Computed values

Li3P [Fm-3m], temperature: 1000 by PET-MAD corrected by r²SCAN+rVV10, by classical dynamics -> mean α_L (300–1000 K) from MD with a DFT-corrected interatomic potential 55.7 ×10⁻⁶ K⁻¹